The Mössbauer signal from 99Ru nuclei in CuRu5Y6 (Immm, #71) was studied in r²SCAN, where its mean isomer shift δ with respect to metallic ruthenium equals -0.16 mm/s.